Calculations on CuPdO3 (space group Cmmm) with r2SCAN+U yield an electrons per atom (filled shells, Cu 3d) of 9.2, a band centre from the valence band top (filled shells, Cu 3d) of -4.21 eV, an electrons per atom (filled shells, Pd 4d) of 7.9, a band centre from the valence band top (filled shells, Pd 4d) of -4.44 eV, an electrons per atom (filled shells, O 2p) of 4.9 and a band centre from the valence band top (filled shells, O 2p) of -4.11 eV.

With r2SCAN meta-GGA, we obtain for AlIn2Y3 (space group Cmmm, no. 65) an electrons per atom (filled shells, Y 4d) of 2.2, a band centre from the Fermi level (filled shells, Y 4d) of -2.09 eV, an electrons per atom (filled shells, In 5s) of 1.2, a band centre from the Fermi level (filled shells, In 5s) of -6.03 eV, an electrons per atom (filled shells, In 5p) of 2.2 and a band centre from the Fermi level (filled shells, In 5p) of -2.37 eV.

With r2SCAN+rVV10, we obtain for SbOBr (space group C2/m) an electrons per atom (filled shells, Sb 5s) of 1.7, a band centre from the valence band top (filled shells, Sb 5s) of -6.68 eV, an electrons per atom (filled shells, Sb 5p) of 1.6, a band centre from the valence band top (filled shells, Sb 5p) of -3.46 eV, an electrons per atom (filled shells, O 2p) of 5.0 and a band centre from the valence band top (filled shells, O 2p) of -3.45 eV.

Calculations on TiY3Li3Te8 (space group R-3m, no. 166) with r2SCAN+rVV10 yield an electrons per atom (filled shells, Y 4d) of 1.9, an electrons per atom (filled shells, Ti 3d) of 2.6, a band centre from the valence band top (filled shells, Ti 3d) of -2.28 eV, an electrons per atom (filled shells, Te 5s) of 1.7, a band centre from the valence band top (filled shells, Te 5s) of -10.64 eV and an electrons per atom (filled shells, Te 5p) of 4.7.

With r2SCAN meta-GGA, we obtain for FeBaAsO (space group P4/nmm, no. 129) an electrons per atom (filled shells, As 4p) of 4.1, a band centre from the Fermi level (filled shells, As 4p) of -2.99 eV, an electrons per atom (filled shells, O 2p) of 5.3 and a band centre from the Fermi level (filled shells, O 2p) of -1.17 eV.

Calculations on UIrGa (space group P-62m) with r2SCAN meta-GGA yield an electrons per atom (filled shells, Ga 4s) of 1.0, a band centre from the Fermi level (filled shells, Ga 4s) of -6.73 eV, an electrons per atom (filled shells, Ga 4p) of 2.0 and a band centre from the Fermi level (filled shells, Ga 4p) of -3.07 eV.

With r2SCAN meta-GGA, we obtain for In9Co2K (space group P6/mmm, no. 191) an electrons per atom (filled shells, In 5p) of 2.0 and a band centre from the Fermi level (filled shells, In 5p) of -3.31 eV.

Calculations on Ga3Rh4La2Ca (space group P-4m2, no. 115) with r2SCAN meta-GGA yield an electrons per atom (filled shells, La 5d) of 1.9, a band centre from the Fermi level (filled shells, La 5d) of -2.59 eV, an electrons per atom (filled shells, La 4f) of 0.2, a band centre from the Fermi level (filled shells, La 4f) of -1.82 eV, an electrons per atom (filled shells, Rh 4d) of 8.5 and a band centre from the Fermi level (filled shells, Rh 4d) of -2.36 eV.

Calculations on UK2O2S2 (space group C2/m, no. 12) with r2SCAN meta-GGA yield an electrons per atom (filled shells, O 2p) of 4.4, a band centre from the valence band top (filled shells, O 2p) of -3.46 eV, an electrons per atom (filled shells, S 3p) of 4.7 and a band centre from the valence band top (filled shells, S 3p) of -0.90 eV.

With r2SCAN meta-GGA, we obtain for SnMg2La5 (space group I4/mmm, no. 139) an electrons per atom (filled shells, Sn 5p) of 3.0 and a band centre from the Fermi level (filled shells, Sn 5p) of -1.68 eV.

Calculations on MoTi3C4 (space group R-3m, no. 166) with r2SCAN meta-GGA yield an electrons per atom (filled shells, Ti 3d) of 2.7, a band centre from the Fermi level (filled shells, Ti 3d) of -3.69 eV, an electrons per atom (filled shells, Mo 4d) of 4.9, an electrons per atom (filled shells, C 2p) of 3.3 and a band centre from the Fermi level (filled shells, C 2p) of -3.89 eV.

Calculations on CaLa2HfAs4 (space group P2/m) with r2SCAN+rVV10 yield an electrons per atom (filled shells, La 5d) of 2.0, an electrons per atom (filled shells, La 4f) of 0.2, a band centre from the Fermi level (filled shells, La 4f) of -1.35 eV, an electrons per atom (filled shells, Hf 5d) of 2.7, an electrons per atom (filled shells, As 4s) of 1.6 and a band centre from the Fermi level (filled shells, As 4s) of -10.01 eV.

With r2SCAN meta-GGA, we obtain for CoNbP2 (space group Pnma, no. 62) an electrons per atom (filled shells, Nb 4d) of 4.4, a band centre from the Fermi level (filled shells, Nb 4d) of -3.10 eV, an electrons per atom (filled shells, Co 3d) of 8.0, a band centre from the Fermi level (filled shells, Co 3d) of -2.11 eV, an electrons per atom (filled shells, P 3p) of 3.5 and a band centre from the Fermi level (filled shells, P 3p) of -4.37 eV.

Calculations on RhCr3Te8 (space group R-3m, no. 166) with r2SCAN+rVV10 yield an electrons per atom (filled shells, Cr 3d) of 5.0, a band centre from the Fermi level (filled shells, Cr 3d) of -1.83 eV, an electrons per atom (filled shells, Rh 4d) of 8.3, a band centre from the Fermi level (filled shells, Rh 4d) of -2.57 eV, an electrons per atom (filled shells, Te 5s) of 1.8 and a band centre from the Fermi level (filled shells, Te 5s) of -10.97 eV.

Calculations on La2Pd4AuP3 (space group P-4m2) with r2SCAN meta-GGA yield an electrons per atom (filled shells, La 5d) of 2.1, a band centre from the Fermi level (filled shells, La 5d) of -2.88 eV, an electrons per atom (filled shells, La 4f) of 0.2, a band centre from the Fermi level (filled shells, La 4f) of -2.15 eV, an electrons per atom (filled shells, Pd 4d) of 9.2 and a band centre from the Fermi level (filled shells, Pd 4d) of -3.52 eV.

With r2SCAN+rVV10, we obtain for BiPd2BaSb (space group P21/m, no. 11) an electrons per atom (filled shells, Bi 6p) of 3.5, a band centre from the Fermi level (filled shells, Bi 6p) of -3.00 eV, an electrons per atom (filled shells, Sb 5s) of 1.7, a band centre from the Fermi level (filled shells, Sb 5s) of -9.66 eV, an electrons per atom (filled shells, Sb 5p) of 3.8 and a band centre from the Fermi level (filled shells, Sb 5p) of -3.00 eV.

With r2SCAN meta-GGA, we obtain for half-Heusler CoMnSb (space group F-43m, no. 216) an electrons per atom (filled shells, Sb 5p) of 3.8 and a band centre from the Fermi level (filled shells, Sb 5p) of -3.83 eV.

Calculations on WTa (space group Fd-3m, no. 227) with r2SCAN meta-GGA yield an electrons per atom (filled shells, Ta 5d) of 4.1, a band centre from the Fermi level (filled shells, Ta 5d) of -2.07 eV, an electrons per atom (filled shells, W 5d) of 4.9 and a band centre from the Fermi level (filled shells, W 5d) of -2.28 eV.

Calculations on TaVCo (space group Amm2) with r2SCAN meta-GGA yield an electrons per atom (filled shells, Ta 5d) of 4.1, a band centre from the Fermi level (filled shells, Ta 5d) of -2.33 eV, an electrons per atom (filled shells, V 3d) of 4.0, a band centre from the Fermi level (filled shells, V 3d) of -1.98 eV, an electrons per atom (filled shells, Co 3d) of 7.8 and a band centre from the Fermi level (filled shells, Co 3d) of -2.43 eV.

With r2SCAN+rVV10, we obtain for claudetite I (arsenic trioxide) an electrons per atom (filled shells, As 4s) of 1.4, a band centre from the valence band top (filled shells, As 4s) of -6.78 eV, an electrons per atom (filled shells, As 4p) of 1.7, a band centre from the valence band top (filled shells, As 4p) of -3.67 eV, an electrons per atom (filled shells, O 2p) of 4.9 and a band centre from the valence band top (filled shells, O 2p) of -3.25 eV.

Calculations on Pt2La4I3 (space group P-3m1, no. 164) with r2SCAN+rVV10 yield an electrons per atom (filled shells, I 5p) of 5.2 and a band centre from the Fermi level (filled shells, I 5p) of -4.03 eV.

With r2SCAN meta-GGA, we obtain for PdMn4Ta5 (space group P4/mmm, no. 123) an electrons per atom (filled shells, Ta 5d) of 4.0, a band centre from the Fermi level (filled shells, Ta 5d) of -2.90 eV, an electrons per atom (filled shells, Mn 3d) of 6.0, a band centre from the Fermi level (filled shells, Mn 3d) of -2.05 eV, an electrons per atom (filled shells, Pd 4d) of 9.2 and a band centre from the Fermi level (filled shells, Pd 4d) of -3.90 eV.

With r2SCAN meta-GGA, we obtain for Mg5Pd4Sn (space group P4/mmm) an electrons per atom (filled shells, Pd 4d) of 9.7, a band centre from the Fermi level (filled shells, Pd 4d) of -3.32 eV, an electrons per atom (filled shells, Sn 5s) of 1.7, a band centre from the Fermi level (filled shells, Sn 5s) of -7.08 eV, an electrons per atom (filled shells, Sn 5p) of 3.2 and a band centre from the Fermi level (filled shells, Sn 5p) of -3.07 eV.

With r2SCAN meta-GGA, we obtain for InAu8Cu2 (space group C2/m, no. 12) an electrons per atom (filled shells, In 5p) of 2.4 and a band centre from the Fermi level (filled shells, In 5p) of -4.39 eV.

Calculations on Ni2CdTeO6 (space group R3, no. 146) with r2SCAN+U yield an electrons per atom (filled shells, Te 5p) of 1.3, a band centre from the valence band top (filled shells, Te 5p) of -5.68 eV, an electrons per atom (filled shells, O 2p) of 5.1 and a band centre from the valence band top (filled shells, O 2p) of -2.99 eV.

Calculations on PtNb5Ti6 (space group Immm, no. 71) with r2SCAN meta-GGA yield an electrons per atom (filled shells, Ti 3d) of 2.8, a band centre from the Fermi level (filled shells, Ti 3d) of -1.35 eV, an electrons per atom (filled shells, Nb 4d) of 4.5, a band centre from the Fermi level (filled shells, Nb 4d) of -1.56 eV, an electrons per atom (filled shells, Pt 5d) of 8.8 and a band centre from the Fermi level (filled shells, Pt 5d) of -4.26 eV.

Calculations on LaYAgZn (space group F-43m) with r2SCAN meta-GGA yield an electrons per atom (filled shells, La 5d) of 2.7, a band centre from the Fermi level (filled shells, La 5d) of -1.79 eV, an electrons per atom (filled shells, La 4f) of 0.2, a band centre from the Fermi level (filled shells, La 4f) of -1.27 eV, an electrons per atom (filled shells, Y 4d) of 2.0 and a band centre from the Fermi level (filled shells, Y 4d) of -1.69 eV.

With r2SCAN meta-GGA, we obtain for AgCu3 (space group Cmmm, no. 65) an electrons per atom (filled shells, Cu 3d) of 9.8, a band centre from the Fermi level (filled shells, Cu 3d) of -2.78 eV, an electrons per atom (filled shells, Ag 4d) of 9.8 and a band centre from the Fermi level (filled shells, Ag 4d) of -5.38 eV.

Calculations on lithium nitrate (LiNO3) (space group R-3c, no. 167) with r2SCAN meta-GGA yield an electrons per atom (filled shells, N 2p) of 1.8, a band centre from the valence band top (filled shells, N 2p) of -7.73 eV, an electrons per atom (filled shells, O 2p) of 4.5 and a band centre from the valence band top (filled shells, O 2p) of -3.15 eV.

With r2SCAN+rVV10, we obtain for La2YP3 (space group I4/mmm) an electrons per atom (filled shells, La 5d) of 2.0, an electrons per atom (filled shells, La 4f) of 0.2, a band centre from the Fermi level (filled shells, La 4f) of -1.26 eV, an electrons per atom (filled shells, Y 4d) of 1.8, an electrons per atom (filled shells, P 3p) of 4.0 and a band centre from the Fermi level (filled shells, P 3p) of -1.69 eV.

Calculations on AgY2RbTe4 (space group Cmcm, no. 63) with r2SCAN+rVV10 yield an electrons per atom (filled shells, Rb 4p) of 6.0, a band centre from the valence band top (filled shells, Rb 4p) of -11.06 eV, an electrons per atom (filled shells, Ag 4d) of 9.9, a band centre from the valence band top (filled shells, Ag 4d) of -4.30 eV, an electrons per atom (filled shells, Y 4d) of 1.8 and an electrons per atom (filled shells, Te 5s) of 1.7.

With r2SCAN+rVV10, we obtain for BiFeLa3 (space group P63/mmc, no. 194) an electrons per atom (filled shells, La 5d) of 2.3, a band centre from the Fermi level (filled shells, La 5d) of -1.83 eV, an electrons per atom (filled shells, La 4f) of 0.2, a band centre from the Fermi level (filled shells, La 4f) of -1.32 eV, an electrons per atom (filled shells, Fe 3d) of 6.9 and a band centre from the Fermi level (filled shells, Fe 3d) of -1.51 eV.